Computed values

When Ba2Y2Sc6Zn2In2O3 [I4/mmm] is calculated with DFT-r2SCAN (remark: the magnetic order is undecided), the magnetization M is 0.1 μB per atom. When Ba3Pd2 [R-3] is calculated with DFT-r2SCAN, the magnetization M is 0.0 μB per atom. We ran r²SCANh on monoclinic indium tantalate and found that its magnetization M is 0.0 μB per atom. When Ta6Ni16Ge3Si4 [I4/mmm] is calculated with DFT-r2SCAN, the magnetization M is 0.0 μB per atom. When (NH4)2ThW6(S2)6(S6)S2Br14 [R-3] is calculated with HSE06+D3, the magnetization M is 0.0 μB per atom. We ran DFT-r2SCAN on Sr6Sn2O [P21/c] and found that its magnetization M is 0.0 μB per atom. When Li4Co5Ge3O16 [P2] is calculated with r²SCAN+U, the magnetization M is 0.0 μB per atom. When Pb3NdAlTi3O12 [R3c] is calculated with DFT-r2SCAN (remark: 4f moments left out), the magnetization M is 0.0 μB per atom. When Mg4PoSe3 [R-3m] is calculated with DFT-r2SCAN, the magnetization M is 0.0 μB per atom. We ran r²SCAN+rVV10 on cinnabar mercury telluride and found that its magnetization M is 0.0 μB per atom. When Sn5Sb6 [R-3m] is calculated with DFT-PBEsol, the magnetization M is 0.0 μB per atom. When CsCuMoO4 [I-4] is calculated with r²SCAN+U, the magnetization M is 0.0 μB per atom. We ran DFT-r2SCAN on Ta7C6 [I4/mmm] and found that its magnetization M is 0.0 μB per atom. We ran r²SCAN+U on Cr5O12 [Ia-3d] and found that its magnetization M is 0.0 μB per atom. We ran r²SCAN+rVV10 on V2O5 [P21/m] and found that its magnetization M is 0.0 μB per atom. When Mg3ZnTe4 [P-43m] is calculated with DFT-r2SCAN, the magnetization M is 0.0 μB per atom. We ran DFT-r2SCAN on ZnAl2GeN4 [P-42m] and found that its magnetization M is 0.0 μB per atom. We ran DFT-r2SCAN on Ni3Ga3Ge2 [R3m] and found that its magnetization M is 0.0 μB per atom. When MnTiF8 [C2/m] is calculated with r²SCAN+rVV10, the magnetization M is 0.0 μB per atom. When KTbS2 [R-3m] is calculated with DFT-r2SCAN (remark: 4f moments left out), the magnetization M is 0.0 μB per atom. We ran DFT-r2SCAN on tetragonal SrNbO3 and found that its magnetization M is 0.0 μB per atom. When Ti3Co20B6 (phase not stated) is measured, the saturation moment per atom is 0.469 μB (4.2 K, at 1.8 T). When τ-Ti3Co20B6 is calculated with DFT-r2SCAN (remark: the magnetic order is undecided), the magnetization M is 0.8 μB per atom. We ran DFT-r2SCAN on TiWFe2Os2Al2 [I-42d] and found that its magnetization M is 0.0 μB per atom. We ran DFT-r2SCAN on NaCaPt6Ag2B2 [P6/mmm] and found that its magnetization M is 0.0 μB per atom. We ran DFT-r2SCAN on Ti5Nb4Pt6B18 [R-3m] (remark: the magnetic order is undecided) and found that its magnetization M is 0.0 μB per atom. Measurements on NiMnO3 (R-3) find a saturation moment per atom of 0.14 μB (ilmenite, approximate, per formula unit). We ran r²SCANh on ilmenite-type NiMnO3 and found that its magnetization M is 0.2 μB per atom. When LiZnGaS3 [Cm] is calculated with r²SCAN+rVV10, the magnetization M is 0.0 μB per atom. When Ti3Ge [Cmcm] is calculated with DFT-r2SCAN, the magnetization M is 0.0 μB per atom. When Sr2Si5N8 [Pnma] is calculated with DFT-r2SCAN, the magnetization M is 0.0 μB per atom. We ran r²SCAN+U on Mg12FeO13 [R-3] (remark: the magnetic order is undecided) and found that its magnetization M is 0.2 μB per atom. We ran DFT-PBEsol on MgPtZn [Imma] and found that its magnetization M is 0.0 μB per atom. We ran r²SCAN+rVV10 on KZnHTe [P2_1/m] and found that its magnetization M is 0.0 μB per atom.